Computed values

According to DFT-PBEsol, the (110) facet of V2Fe3Al (P4/mmm, tetragonal) (8.0 Å film) has a work function of 4.81 eV. At the DFT-r2SCAN level, a neutral Te vacancy defect in a sheet of Ti2SiAsTe2 (24-atom cell) (remark: doubtful) shows a work function of 4.63 eV. At the DFT-r2SCAN level, a slab model of the (100) surface of SrPdZnSn2 (about 9 Å thick (on the ordered crystal's own axes), with Au for the outermost Pd) shows a work function of 3.99 eV. At the HISS level, the (110) surface of Hf2Au3 (I4/mmm) (4.9 Å film) shows a work function of 4.38 eV. According to DFT-r2SCAN, the (100) facet of Ta2Ru5As (Pbam, orthorhombic) (10.8 Å film) has a work function of 4.22 eV. At the DFT (LDA) level, the (100) facet of TlFeSe2 (C2/m, monoclinic) (10.3 Å film) (remark: not the ground state; doubtful) shows a work function of 4.18 eV. According to DFT-r2SCAN, the (100) facet of La2Pd2Te (P4/mbm, tetragonal) (11.7 Å film) has a work function of 2.56 eV. At the DFT-r2SCAN level, the (101) surface of Rh4Ni (I4/mmm) (7.9 Å film) shows a work function of 4.47 eV. According to r2SCAN+D3(BJ), the (100) surface of SrCuZn3 (Cmcm) (12.0 Å film) has a work function of 3.57 eV. At the DFT-PBEsol level, the (11-20) facet of Nb2CSb (R-3m, rhombohedral) (11.4 Å film) shows a work function of 4.04 eV. According to DFT-r2SCAN, a slab model of the (110) surface of Ni4Zn (about 12 Å thick ({210} on the underlying cubic axes), with Cu for the outermost Ni) (remark: doubtful) has a work function of 4.40 eV. According to DFT-PBEsol, the (110) facet of Hf2ZrN (Pnna, orthorhombic) (9.4 Å film) has a work function of 3.35 eV. At the DFT-r2SCAN level, the (10-10) facet of ZrNiAl-type LaPdSn (6.6 Å film) shows a work function of 2.68 eV. According to DFT-PBEsol, a slab model of the (11-20) surface of Mo2C (about 10 Å thick) has a work function of 4.13 eV. According to r2SCAN+SOC, the (10-10) facet of Ca3ZnAl3Sn2 (P-62m, hexagonal) (6.3 Å film) has a work function of 3.45 eV. According to OFR2, the (001) surface of RhPt3In (Cmcm) (7.9 Å film) has a work function of 5.00 eV.